Simulation summary

Crystal; Space group; Theory; Result
tetragonal Zr2Cu2Sn; P4/mbm; r²SCAN; "interband imaginary permittivity ε″ at 3 eV 13; interband imaginary permittivity ε″ at 5 eV 10"
orthorhombic NbRuRhAu; Pmmm; r²SCAN; "interband imaginary permittivity ε″ at 0.5 eV 36; interband imaginary permittivity ε″ at 0.75 eV 36; interband imaginary permittivity ε″ at 1 eV 37; interband imaginary permittivity ε″ at 1.25 eV 45; interband imaginary permittivity ε″ at 1.5 eV 56; interband imaginary permittivity ε″ at 2 eV 43"
rhombohedral SrAg4P2; R-3m; r²SCAN; "interband imaginary permittivity ε″ at 3 eV 12; interband imaginary permittivity ε″ at 5 eV 7.9"
LaLuO2; R-3m; r²SCAN; "interband imaginary permittivity ε″ at 0.5 eV 25; interband imaginary permittivity ε″ at 0.75 eV 37; interband imaginary permittivity ε″ at 1 eV 43; interband imaginary permittivity ε″ at 1.25 eV 33; interband imaginary permittivity ε″ at 1.5 eV 16; interband imaginary permittivity ε″ at 2 eV 10"
orthorhombic Y6In5Sn; Immm; r²SCAN; "interband imaginary permittivity ε″ at 3 eV 11; interband imaginary permittivity ε″ at 5 eV 5.8"
NiCu3Ga2; C2/m; r²SCAN; "interband imaginary permittivity ε″ at 0.5 eV 99; interband imaginary permittivity ε″ at 0.75 eV 54; interband imaginary permittivity ε″ at 1 eV 23; interband imaginary permittivity ε″ at 1.25 eV 13; interband imaginary permittivity ε″ at 1.5 eV 13; interband imaginary permittivity ε″ at 2 eV 15"
tetragonal Ba2Au4InSi3; P-4m2; r²SCAN; "interband imaginary permittivity ε″ at 3 eV 10; interband imaginary permittivity ε″ at 5 eV 6.5"
orthorhombic Zr2Zn2Ga; Cmmm; r²SCAN; "interband imaginary permittivity ε″ at 3 eV 16; interband imaginary permittivity ε″ at 5 eV 10"
VRh4Zn3; Pmmm; r²SCAN; "interband imaginary permittivity ε″ at 3 eV 19; interband imaginary permittivity ε″ at 5 eV 6.0"
orthorhombic MgPd3Au2; Cmmm; r²SCAN; "interband imaginary permittivity ε″ at 0.5 eV 56; interband imaginary permittivity ε″ at 0.75 eV 24; interband imaginary permittivity ε″ at 1 eV 21; interband imaginary permittivity ε″ at 1.25 eV 19; interband imaginary permittivity ε″ at 1.5 eV 20; interband imaginary permittivity ε″ at 2 eV 16"
orthorhombic TiNb4Mo3; Pmmm; r²SCAN; "interband imaginary permittivity ε″ at 3 eV 19; interband imaginary permittivity ε″ at 5 eV 20"
TiRh6Al; P4/mmm; r²SCAN; "interband imaginary permittivity ε″ at 0.5 eV 81; interband imaginary permittivity ε″ at 0.75 eV 56; interband imaginary permittivity ε″ at 1 eV 68; interband imaginary permittivity ε″ at 1.25 eV 54; interband imaginary permittivity ε″ at 1.5 eV 55; interband imaginary permittivity ε″ at 2 eV 40"
V2MnCoIr2Ga2; P-4m2; r²SCAN; "interband imaginary permittivity ε″ at 0.5 eV 68; interband imaginary permittivity ε″ at 0.75 eV 38; interband imaginary permittivity ε″ at 1 eV 25; interband imaginary permittivity ε″ at 1.25 eV 21; interband imaginary permittivity ε″ at 1.5 eV 21; interband imaginary permittivity ε″ at 2 eV 18"
rhombohedral La2NiSi; R3m; r²SCAN; "interband imaginary permittivity ε″ at 0.5 eV 51; interband imaginary permittivity ε″ at 0.75 eV 27; interband imaginary permittivity ε″ at 1 eV 25; interband imaginary permittivity ε″ at 1.25 eV 20; interband imaginary permittivity ε″ at 1.5 eV 18; interband imaginary permittivity ε″ at 2 eV 16"
tetragonal RaAgO2; P4/mmm; r²SCAN; "interband imaginary permittivity ε″ at 3 eV 2.1; interband imaginary permittivity ε″ at 5 eV 1.6"
B2 LuAu; Pm-3m; r²SCAN; "interband imaginary permittivity ε″ at 3 eV 6.7; interband imaginary permittivity ε″ at 5 eV 6.1"